We ran r²SCAN+rVV10 on S/1H-WSe₂ (one S atom, pristine free-standing monolayer) (in the landing configuration) and found that its computed band gap at Γ for a periodic sheet of 81 atoms is 1.64 eV.